Simulation summary

DFT-PBE predicts that ordered Ga0.75Al0.25As in Amm2, No. 38 has a longest Al bond length in the first coordination shell of 2.484 Å.
DFT-PBEsol predicts that AlTaO4 in Pbcn, No. 60 (-0.5% biaxial strain in the (001) plane) has a longest Al bond length in the first coordination shell of 1.910 Å and an out-of-plane strain ε_⊥ for the (001) orientation of 0.434 %.
DFT (r2SCAN) gives In2Ga3AlP6 in Cm (at 6 GPa) a longest Al bond length in the first coordination shell of 2.580 Å and a relative change in volume ΔV/V_0 of -7.178 %.
DFT-PBEsol predicts that TiTaAl4 in Imma has a longest Al bond length in the first coordination shell of 2.927 Å.
DFT-PBE predicts that In2GaAlN4 in Cm, No. 8 (-1% biaxial strain in the (001) plane) has a longest Al bond length in the first coordination shell of 1.972 Å and an out-of-plane strain ε_⊥ for the (001) orientation of 0.797 %.
DFT-PBEsol gives Sc2GaAlO6 in Cm, No. 8 (+1.5% uniaxial strain along [100]) a longest Al bond length in the first coordination shell of 2.017 Å and a mean transverse strain ε_trans of -0.420 %.
DFT-PBEsol gives Al5BN3P3 in Cm (at 12 GPa) a longest Al bond length in the first coordination shell of 2.395 Å and a relative change in volume ΔV/V_0 of -13.52 %.
DFT (r2SCAN) predicts that IrCu2Al3 in Cmmm, No. 65 (+2.4% biaxial strain in the (001) plane) has a longest Al bond length in the first coordination shell of 3.053 Å and an out-of-plane strain ε_⊥ for the (001) orientation of -2.562 %.
DFT-PBE predicts that Cu2AlSb in Pmn2_1, No. 31 has a longest Al bond length in the first coordination shell of 2.640 Å.
DFT (r2SCAN) predicts that In2GaAl2Sb5 in Cm, No. 8 (-1.5% biaxial strain in the (001) plane) has a longest Al bond length in the first coordination shell of 2.684 Å and an out-of-plane strain ε_⊥ for the (001) orientation of 1.207 %.
DFT-PBE gives MgGaAlO4 in Imma (-1% biaxial strain in the (001) plane) a longest Al bond length in the first coordination shell of 1.946 Å and an out-of-plane strain ε_⊥ for the (001) orientation of 1.143 %.
DFT-PBE predicts that In3Ga2AlN6 in Cm (at 12 GPa) has a longest Al bond length in the first coordination shell of 1.955 Å and a relative change in volume ΔV/V_0 of -6.864 %.
DFT-PBE gives monoclinic AlNbO4 (-4.5% biaxial strain in the (001) plane) a longest Al bond length in the first coordination shell of 2.097 Å and an out-of-plane strain ε_⊥ for the (001) orientation of 3.846 %.
DFT-PBE gives AlPO4 in P2_1, No. 4 (+3% biaxial strain in the (010) plane) a longest Al bond length in the first coordination shell of 1.759 Å and an out-of-plane strain ε_⊥ for the (010) orientation of 0.043 %.
DFT-PBE predicts that InGaAlN3 in Cm, No. 8 (-1.2% uniaxial strain along [100]) has a longest Al bond length in the first coordination shell of 1.954 Å and a mean transverse strain ε_trans of 0.333 %.
DFT-PBE gives NbTaAl6 in C2/m (+2% biaxial strain in the (001) plane) a longest Al bond length in the first coordination shell of 2.945 Å and an out-of-plane strain ε_⊥ for the (001) orientation of -1.068 %.